DFT results

HfZrMoGa (P4mm)
functional: r²SCAN
near-Fermi-level density of states (DOS, window half-width ≈ 0.2 eV): 0.565 states/eV per atom
mean carrier speed at the Fermi energy: 4.357 10⁵ m/s
polarization-averaged intraband plasma energy: 4.205 eV
basal-plane Drude plasma energy ħω_p: 4.589 eV
Drude plasma frequency for light polarized along c: 3.306 eV
ρ × λ (directional average): 13.95 10⁻¹⁶ Ω m²

In2Te (C2/m), -4.5% biaxial strain in the (001) plane
functional: WC
near-Fermi-level density of states (DOS, window half-width ≈ 0.2 eV): 0.300 states/eV per atom

MoZrSi2 (#11), same cell size and shape as ZrTiSi2
functional: GGA-PBEsol
near-Fermi-level density of states (DOS, window half-width ≈ 0.2 eV): 0.708 states/eV per atom

ordered W0.75Mo0.25 (#71)
functional: GGA-PBEsol
near-Fermi-level density of states (DOS, window half-width ≈ 0.2 eV): 0.490 states/eV per atom
mean carrier speed at the Fermi energy: 7.330 10⁵ m/s
polarization-averaged intraband plasma energy: 7.733 eV
ρ × λ (directional average): 7.651 10⁻¹⁶ Ω m²

Fe4TiSc (#216)
functional: PBEsol+SOC
remark: doubtful
near-Fermi-level density of states (DOS, window half-width ≈ 0.2 eV): 0.758 states/eV per atom
largest local spin magnetic moment μ_spin: 1.912 Bohr magnetons
largest absolute orbital contribution to an atom's magnetic moment: 0.040 Bohr magnetons

MoAlC (P4/nmm), on the lattice of NbAlC
functional: HSE06
near-Fermi-level density of states (DOS, window half-width ≈ 0.2 eV): 0.348 states/eV per atom

FeNi3 (I4/mmm)
functional: GGA-PBEsol
near-Fermi-level density of states (DOS, window half-width ≈ 0.2 eV): 0.998 states/eV per atom
mean carrier speed at the Fermi energy: 2.406 10⁵ m/s
near-EF spin polarization: -66.01 %
largest local spin magnetic moment μ_spin: 2.783 Bohr magnetons
expt.: FeNi3 (Pm-3m): ordered moment 3 μB (for Fe, ordered alloy, approximate value, neutron scattering)

Ta7Pt (I4/mmm), -1.5% uniaxial strain along [100]
functional: OFR2
near-Fermi-level density of states (DOS, window half-width ≈ 0.2 eV): 0.705 states/eV per atom

In3Ir2 (#164)
functional: HSE06
near-Fermi-level density of states (DOS, window half-width ≈ 0.2 eV): 0.487 states/eV per atom

Ga2AgPd2 (#164)
functional: LAK
near-Fermi-level density of states (DOS, window half-width ≈ 0.2 eV): 0.327 states/eV per atom

Y2NiP (Amm2)
functional: LDA
near-Fermi-level density of states (DOS, window half-width ≈ 0.2 eV): 0.886 states/eV per atom
mean carrier speed at the Fermi energy: 2.180 10⁵ m/s

Ru2Si (Fm-3m)
functional: TM
near-Fermi-level density of states (DOS, window half-width ≈ 0.2 eV): 1.116 states/eV per atom
mean carrier speed at the Fermi energy: 4.888 10⁵ m/s